* NiRhAs [P4/nmm]: DFT-r2SCAN magnetic moment 0.00 μ_B/atom
* Be2GaGeSiN5 [C2]: DFT-r2SCAN magnetic moment 0.00 μ_B/atom
* TaNi2Ru [P4/mmm]: DFT-r2SCAN magnetic moment 0.14 μ_B/atom
* Ba2Zr10Sb2N5 [I-4m2]: DFT-r2SCAN magnetic moment 0.00 μ_B/atom
* NaY3Sc4Si3Te [P4/nmm]: DFT-r2SCAN (remark: the magnetic order is undecided) magnetic moment 0.27 μ_B/atom
* AcAl2 [Fd-3m]: DFT-r2SCAN magnetic moment 0.00 μ_B/atom
* AgBiO2 [R-3m]: r2SCAN+rVV10 magnetic moment 0.00 μ_B/atom
* anhydrous magnesium chloride [P-4m2]: r2SCAN+rVV10 magnetic moment 0.00 μ_B/atom
* TiTaVCo3Sn2Bi [Cm]: DFT-r2SCAN magnetic moment 0.00 μ_B/atom
* KAgAl3 [I4mm]: DFT-r2SCAN magnetic moment 0.00 μ_B/atom
* Ca2NiV2O9 [P21/m]: r2SCAN+U magnetic moment 0.00 μ_B/atom
* Tl31Bi(P2O7)8 [Cm]: DFT-r2SCAN magnetic moment 0.00 μ_B/atom